| crystal | space group | system | theory | remark | bulk modulus B [GPa] |
|---|---|---|---|---|---|
| Cr1 Pt12 | Im3̄, no. 204 | - | DFT-PBEsol | not the ground state | 264 |
| Y2Ni5Si2 | P4/mmm | - | hybrid DFT (HSE06) | - | 131 |
| Se3 Ta4 Te1 Ti4 | I4mm, no. 107 | with the lattice vectors of Hf₄Ta₄TeSe₃ | r2SCAN+D3(BJ) | doubtful | 38 |
| Co3 Rh5 | P4/mmm, no. 123 | - | MACE-MPA-0 (machine-learned potential) | - | 234 |
| Fe7Pt2Pd5 | P4/mmm | - | PET-OMat-S (machine-learned potential) | - | 152 |
| Ag2 Co1 Cu1 | P4/mmm, no. 123 | - | DFT-PBEsol | - | 147 |
| MgZn3SSe3 | P3m1 | - | DFT-PBEsol | - | 62 |
| Pd2 Ta1 | Immm, no. 71 | - | PET-OMat-S (machine-learned potential) | - | 200 |
| Al1 K1 S2 | C2, no. 5 | - | PET-MAD-S 1.6 (machine-learned potential) | - | 18 |
| Au1 Pd7 | Fm3̄m, no. 225 | - | DFT (r2SCAN) | - | 181 |
| ordered Tl₂Se₂.₅Te₀.₅ | I4/m, no. 87 | - | SevenNet-l3i5 (machine-learned potential) | - | 27 |
| Au1 Ta4 | Fmmm, no. 69 | - | MACE-MPA-0 (machine-learned potential) | - | 199 |
| Ge11 Si2 Sn1 | R3m, no. 160 | - | MACE-MPA-0 (machine-learned potential) | - | 70 |
| Sr5PbTe6 | P-31m | - | DFT (r2SCAN) | - | 36 |
| Au2 Bi1 Sr2 | Cmmm, no. 65 | - | MACE-MPA-0 (machine-learned potential) | - | 36 |
| Ca2 Co1 Ni3 | C2/m, no. 12 | with the lattice vectors of Ca₂CoPt₃ | DFT (r2SCAN) | - | 43 |